{"compound": "tetragonal Ta4RhAu3", "space_group": "I4/mmm", "method": "AM05", "remark": "doubtful: it includes the strain energy of another functional's geometry", "ΔE_f [eV per atom]": -0.17}